Within AM05, In4AlSb2As3 (space group R3m) (remark: doubtful: it includes the strain energy of another functional's geometry) is found to have an E_form of -0.1 eV atom⁻¹.

Within r2SCAN meta-GGA, CsRbBa2P2 (space group P-4m2) is found to have an E_form of -0.8 eV atom⁻¹.

Within HSE06 hybrid DFT, BiInF6 (space group P3) (remark: doubtful: it relaxed to a cell whose proportions differ from the given one's by over 8%) is found to have an E_form of -2.6 eV atom⁻¹.

BeZn3Te3S (space group R3m) was studied in r2SCAN meta-GGA, where its E_form equals -0.6 eV atom⁻¹.

Within r2SCAN meta-GGA, PdAgB2F8 (space group P-3m1) is found to have an E_form of -2.3 eV atom⁻¹.

Nb5Mo3 (space group P4/mmm) was studied in PET-OMat-S (machine-learned potential), where its E_form equals -0.1 eV atom⁻¹.

Within GGA-PBEsol, ZrTi2Pd5 (space group I4/mmm) is found to have an E_form of -0.6 eV atom⁻¹.

Within MS-B86bl, Ti3IrPdIn3 (space group P-6) (remark: doubtful: it includes the strain energy of another functional's geometry) is found to have an E_form of -0.5 eV atom⁻¹.

GeMg3O4 (space group R-3m) was studied in SevenNet-0 (machine-learned potential), where its E_form equals -2.2 eV atom⁻¹.

LuZrSi2 (space group Amm2) was studied in r2SCAN meta-GGA, where its E_form equals -0.9 eV atom⁻¹.

NbSn (space group Pm-3m) was studied in RPA@r2SCAN, where its E_form equals 0.0 eV atom⁻¹.

Within GGA-PBEsol, Cd4Se3Te (space group R3m) is found to have an E_form of -0.5 eV atom⁻¹.